At the r²SCAN level, a Bi_As center in cubic boron arsenide shows a bismuth Bader net charge at a total defect charge of 0 of 0.36 e.